AlSb (aluminium antimonide)
functional: DFT (PBEsol)
unit cell dimension a: 6.168 Å
mass per unit volume: 4.210 g/cc
mean nearest-neighbour (NN) spacing: 2.671 Å
shortest interatomic distance involving Al: 2.671 Å
experiment: a = 6.136 Å (sphalerite, 298 K), density 4.26 g/cm³ (cubic, 298 K)

tetragonal CuSnO2 (space group P4mm)
functional: PBE+D3(BJ)
B_0: 38 GPa

orthorhombic TiNb4N5 (space group Immm)
functional: DFT (PBEsol)
density of states within about 0.2 eV of the Fermi energy: 0.363 states/eV per atom

monoclinic KNaH2Te2 (space group Pm), +3.6% [010] uniaxial strain
functional: WC
hole effective mass (harmonic mean over directions): 0.533 m_0
E_strained − E_unstrained: 0.591 meV per atom
uniaxial stress (tension positive): 0.041 GPa